First-principles data

With r2SCAN meta-GGA, we obtain for Si substituting for Al near the a-Al2O3/a-SiO2 interface (4-coordinated site (all O) in amorphous Al2O3, 0.1 Å away from interface 2) (remark: one site in one model; one charge is only metastable; the glass itself may hold the carrier; the same calculation in HSE06 missed its lab check) an E_t − E_v (+1/0), a-Al2O3 of 4.66 eV.